Simulation summary

Within DFT-PBEsol, PtCo<sub>2</sub>NiB<sub>4</sub> (Pm) is found to have a ρ of 10.22 g/cm³, an average nearest-neighbor distance ⟨d<sub>NN</sub>⟩ of 1.964 Å, an a of 3.957 Å, a unit-cell edge length b of 3.052 Å, a unit-cell edge length c of 5.584 Å and an angle between the a and c axes of the conventional cell of 92.18 °.